First-principles data

NiV (space group P4/mmm) by DFT-PBEsol => bulk modulus K 227 GPa
In2Tl3Cl2Br3 (space group Cm), -1.2% biaxial strain in the (001) plane by RS-DDH => calculated electronic band gap 3.02 eV
PtRu2 (space group P6_3/mmc) by DFT-PBEsol => bulk resistivity × MFP, c direction 5.458 10⁻¹⁶ Ω m²
NaPd3B (space group P6/mmm) by DFT-PBEsol (remark: without LO-TO splitting) => maximum zone-center phonon frequency (no LO-TO splitting) 609 cm^-1
ZrPtCoZn (space group I-4m2) by DFT-PBEsol => magnetic moment 0.24 μ_B/atom
GaN, +2% biaxial strain in the (10-10) plane by DFT-r2SCAN => strain energy 11.19 meV per atom, avg. in-plane stress (+ = tension) 7.712 GPa
Ge7S5SeTe (space group R3m) by MACE-MPA-0 (machine-learned potential) => formation enthalpy -0.18 eV per atom
Al4CuW (space group I4/mmm) by DFT-r2SCAN => ρ(300 K) 10.1 μΩ cm
LaPd2Ag3 (space group P6/mmm) by DFT-HSE06 => calculated electronic band gap 0.00 eV
ordered PbS0.75Se0.25 (space group P4/mmm) by DFT-PBEsol => elastic stiffness coefficient c44 18.18 GPa, ν_VRH 0.270, longitudinal sound velocity v_l (polycrystalline) 3.553 km/s, aggregate shear-wave velocity V_S 1.995 km/s, θ_D from the mean sound velocity 221.9 K
TcCsRb2O4 (space group I-4) by DFT-PBEsol (remark: doubtful) => mean high-frequency relative permittivity 3.483, orientationally averaged refractive index in the long-wavelength limit 1.866
Cu3Au-type Ni3Mn, -2% uniaxial strain along [110] by DFT (LDA) => DOS within ~0.2 eV of E_F 1.061 states/eV per atom, average v_F 2.542 10⁵ m/s, spin polarization ratio near the Fermi energy 2.15 %, maximum local spin moment 3.361 Bohr magnetons; vs experimental value: unstrained Ni3Mn (Pm-3m): ordered moment 3.18 μB (powder, for Mn, ordered, W = 0.905, neutron diffraction)
Ta3W6Ti2Nb (space group Immm) by rVV10 => DOS within ~0.4 eV of E_F 0.962 states/eV per atom
Be2LiNaSb2 (space group P-3m1) by DFT-PBEsol => elastic stiffness coefficient c13 12.90 GPa, elastic stiffness coefficient c33 44.91 GPa, elastic stiffness coefficient c44 12.36 GPa, ν_VRH 0.237, longitudinal sound velocity v_l (polycrystalline) 4.139 km/s, aggregate shear-wave velocity V_S 2.430 km/s
Pd7Te (space group Fm-3m) by PET-MAD-S 1.6 (machine-learned potential) => lowest zone-centre optic mode frequency (negative when imaginary) 35.39 cm^-1
Pd2Cl5F3 (space group Cm) by DFT-PBEsol => mean atomic volume 18.7 Å3/atom
AlZnLiSc (space group F-43m) by PET-OMAD-S (machine-learned potential) => Voigt–Reuss–Hill shear modulus 42.90 GPa, isotropic Young's modulus in the Voigt–Reuss–Hill (VRH) scheme 106.4 GPa, elastic stiffness coefficient c11 103.6 GPa, elastic stiffness coefficient c12 50.46 GPa, elastic stiffness coefficient c44 59.15 GPa, ν_VRH 0.240
Mo2S2SeTe (space group Cm), +1% biaxial strain in the (100) plane by r²SCAN+D3(BJ) => cell parameter a 12.98 Å, length of lattice vector b 3.325 Å, unit cell dimension c 5.748 Å, crystallographic density D_x 6.258 g/cm^3, average nearest-neighbour interatomic distance 2.485 Å, min. S–1NN distance 2.418 Å
PbCs2I4 (space group C2/m) by DFT-PBEsol => aggregate shear-wave velocity V_S 1.188 km/s, θ_D from the mean sound velocity 109.8 K
BeZn3Se4 (space group Pm), +0.8% biaxial strain in the (010) plane by r²SCAN0 => calculated smallest valence-to-conduction band gap at the same k-point 3.834 eV
Ga2CuNiCo (space group P3m1) by AM05 => formation enthalpy -0.19 eV per atom
CsHSe3 (space group P2_1) by DFT-PBEsol => bulk modulus K 10 GPa
Fe5SiAs (space group P4/mmm), -3% biaxial strain in the (001) plane, other dimensions held by DFT-PBEsol => average nearest-neighbour interatomic distance 2.334 Å, min. Si–1NN distance 2.389 Å, distance from Si to its farthest first-shell neighbor 2.540 Å
La2O3 (space group R-3) by AM05 => energy relative to the P-3m1 phase 98.81 meV per atom